Calculated properties

When an O atom (bonded to 3 Ga; 3.66 Å from the defect) at an O vacancy (charge +2; the missing O was bonded to 2 Ga and 1 Zn; nearest metals Ga at 1.6 Å, Ga at 2.4 Å, Zn at 2.8 Å, Ga at 3.4 Å and Ga at 3.6 Å) in gallium zinc oxide (amorphous, 5 Ga per 1 Zn) is calculated with r²SCAN (remark: not checked against measurements; a learned potential made the glass; without the cell's charged background, about 0.2 eV higher per unit of positive charge; with the core hole its sign may differ), the O 1s binding energy shift without final-state effects, relative to the O average in the defect-free film is -0.36 eV and the initial-state O 1s core-level shift (CLS) from the same atom's binding energy in the pristine structure is -0.06 eV.
We ran DD-PBE0 on interstitial H in amorphous In-Ga-Zn oxide (In:Ga:Zn = 1:1:4) (156-atom sample no. 3, Fermi level at the conduction band minimum, against ½H2) (remark: a learned potential made the glass; not checked against measurements) and found that its minimum formation energy across sites in the -1 charge state (O–H configuration with two electrons trapped nearby) is 0.08 eV.